According to GGA-PBEsol, the V<sub>Sc</sub>–C<sub>i</sub> pair in Al<sub>2</sub>Sc (Fd-3m, No. 227) (in a hole beside the vacant site) (remark: not checked against measurements) has a formation energy relative to that of another arrangement of the same pair of -0.07 eV, a ΔE<sub>f</sub> relative to the most stable C site (Al-rich limit set by E<sub>f</sub> = 0 for a native defect) of 1.10 eV, a ΔE<sub>f</sub> relative to the most stable C site (Sc-rich limit set by E<sub>f</sub> = 0 for a native defect) of 3.01 eV and a formation energy relative to the most stable C site, at the midpoint of the chemical potential range of 2.05 eV.